DFT results

When vanadium substituting for silicon complexed with arsenic substituting for silicon in 4H-SiC (#186) (4H polytype, charge 0, spin 1, on the hexagonal site of Si and the quasi-cubic site of Si, about Cs symmetry, nucleus: Si with 4 C at 1.83 to 1.91 Å, 3.1 Å from the atom with the most spin, mean of 2 alike) is calculated with PBEsol on HSE06 geometries (remark: the isotropic part lacks core polarization), the isotropic ²⁹Si hyperfine coupling a is -18.7 MHz and the axial ²⁹Si hyperfine coupling b (A∥ = a + 2b) is -0.91 MHz.